Calculated properties

DFT (r2SCAN) predicts that In1 O6 Rh1 V1 (space group Cmcm) has a cell volume per atom of 11.6 Å³/atom.

DFT (r2SCAN) predicts that SrSi6 (space group Cmcm) has a bulk modulus B0 of 82 GPa.

DFT (r2SCAN) gives zirconium monogermanide (ZrGe) (space group Cmcm) (treated as non-magnetic) a D_calc of 7.25 g/cm3, a cohesion energy of 5.65 eV per atom and an electronic density of states at the Fermi level N(EF) of 0.293 per eV per atom.

DFT (r2SCAN) gives Ba2AsN3 (space group Cmcm) a bulk modulus B0 of 83 GPa.